{"formula": "MgB2N2", "sg": "R-3m, #166", "xc": "DFT-HSE06", "computed least direct gap [eV]": 5.59}
{"formula": "NaSnP", "sg": "P63mc, #186", "xc": "DFT-HSE06", "computed least direct gap [eV]": 1.81}
{"formula": "NaReO4 (sodium perrhenate)", "sg": "I41/a, #88", "xc": "DFT-HSE06", "computed least direct gap [eV]": 5.14}
{"formula": "SnO(SO4)", "sg": "P-1, #2", "xc": "DFT-HSE06", "computed least direct gap [eV]": 4.42, "computed band gap with spin-orbit coupling [eV]": 4.35, "density [g/cm³]": 4.31, "energy above competing phases [meV/atom]": 35}
{"formula": "BaSr3Be4F16", "sg": "Pm, #6", "xc": "DFT-HSE06", "computed least direct gap [eV]": 9.85}
{"formula": "AsSe2", "sg": "C2", "xc": "r2SCAN+rVV10", "computed least direct gap [eV]": 1.28}
{"formula": "Ga2Si2O7", "sg": "C2/m", "xc": "DFT-HSE06", "computed least direct gap [eV]": 5.74, "computed band gap with spin-orbit coupling [eV]": 5.74, "density [g/cm³]": 4.47, "energy above competing phases [meV/atom]": 75}
{"formula": "InO(NO3)", "sg": "P21/c", "xc": "DFT-HSE06", "computed least direct gap [eV]": 4.06, "computed band gap with spin-orbit coupling [eV]": 4.06}
{"formula": "Co2As2O7 (cobalt pyroarsenate)", "sg": "P21/c, #14", "xc": "DFT-HSE06", "computed least direct gap [eV]": 3.04}
{"formula": "BeAl3SiAs5", "sg": "P2, #3", "xc": "DFT-HSE06", "computed least direct gap [eV]": 0.86, "computed band gap with spin-orbit coupling [eV]": 0.82, "density [g/cm³]": 3.84, "energy above competing phases [meV/atom]": 34}
{"formula": "LiZr2Sn3TaO13", "sg": "P21", "xc": "DFT-HSE06", "computed least direct gap [eV]": 5.34, "computed band gap with spin-orbit coupling [eV]": 5.34, "density [g/cm³]": 6.58, "energy above competing phases [meV/atom]": 65}
{"formula": "Rb3Zr2I7", "sg": "P-1, #2", "xc": "DFT-HSE06", "computed least direct gap [eV]": 0.93}
{"formula": "Hf2N2Po", "sg": "P42/nmc", "xc": "r2SCANh", "computed least direct gap [eV]": 1.63, "computed band gap with spin-orbit coupling [eV]": 1.10, "density [g/cm³]": 9.99, "energy above competing phases [meV/atom]": -11}
{"formula": "YMoS3", "sg": "R-3", "xc": "DFT-HSE06", "computed least direct gap [eV]": 2.11, "computed band gap with spin-orbit coupling [eV]": 2.10}
{"formula": "PbGeClF3", "sg": "P213", "xc": "DFT-HSE06", "computed least direct gap [eV]": 5.21, "computed band gap with spin-orbit coupling [eV]": 4.50}
{"formula": "HgSc2HfS6", "sg": "I41/amd", "xc": "DFT-HSE06", "computed least direct gap [eV]": 1.47, "computed band gap with spin-orbit coupling [eV]": 1.44}
{"formula": "Li2CuAlSiS5", "sg": "P1, #1", "xc": "DFT-HSE06", "computed least direct gap [eV]": 2.22, "density [g/cm³]": 2.56, "energy above competing phases [meV/atom]": 33}
{"formula": "CuCrO4", "sg": "P-1", "xc": "r2SCAN+U+rVV10", "computed least direct gap [eV]": 1.77}
{"formula": "AgScHfSe2S2", "sg": "P4122, #91", "xc": "DFT-HSE06", "computed least direct gap [eV]": 1.49, "computed band gap with spin-orbit coupling [eV]": 1.40, "density [g/cm³]": 5.58, "energy above competing phases [meV/atom]": 4}
{"formula": "MgZn4Se5", "sg": "Imm2, #44", "xc": "HSEsol", "computed least direct gap [eV]": 2.29, "density [g/cm³]": 5.12, "energy above competing phases [meV/atom]": 31}
{"formula": "Ca4GeTe2", "sg": "I-42d", "xc": "DFT-HSE06", "computed least direct gap [eV]": 1.78, "computed band gap with spin-orbit coupling [eV]": 1.50}
{"formula": "Ca3SnTe4", "sg": "I4/mmm, #139", "xc": "r2SCAN+rVV10", "computed least direct gap [eV]": 1.01}
{"formula": "KYO2", "sg": "P63/mmc, #194", "xc": "DFT-HSE06", "computed least direct gap [eV]": 5.72, "computed band gap with spin-orbit coupling [eV]": 5.69, "density [g/cm³]": 4.15, "energy above competing phases [meV/atom]": -122}
{"formula": "AgBi5Ta4O18", "sg": "Cm, #8", "xc": "DFT-HSE06", "computed least direct gap [eV]": 4.14, "computed band gap with spin-orbit coupling [eV]": 3.55, "density [g/cm³]": 9.32, "energy above competing phases [meV/atom]": 20}